1. wurtzite GaN in P6$_{3}$mc, Ir$_{i}$, charge +2, spin 1/2, about Cs symmetry, nucleus: N with 4 Ga at 1.89 to 1.95 Å, 4.05 Å from the atom with the most spin: DFT-HSE06 (remark: this charge is never the stable one) smallest-magnitude principal value of the ¹⁴N hyperfine tensor 5.35 MHz, intermediate-magnitude principal value of the ¹⁴N hyperfine tensor 5.36 MHz, ¹⁴N hyperfine A-tensor eigenvalue with the largest absolute value 11.8 MHz, core contribution to A$_{iso}$(¹⁴N) -2.05 MHz